Calculated properties

[r²SCAN] Cr2Co in Fd-3m, no. 227 (remark: doubtful: a missing or small moment may come from starting with too little spin, or none): volume = 11 Å³/atom
[r²SCAN] V2Nb2O7 in C2/m, no. 12, fixed V2Ti2O7 cell: net moment = 0.4 μB/atom
[r²SCAN] Al4BAs4Sb in R3m, no. 160, fixed Ga4BAs4Sb cell: mean distance to the nearest neighbour = 2.396 Å, mean distance from the Al site to its 4 nearest neighbours = 2.459 Å
[PBEsol+D3(BJ)] ZnBi2S4 in P-3m1, no. 164 (remark: doubtful: it includes the strain energy of another functional's geometry): energy of formation = -0.4 eV/atom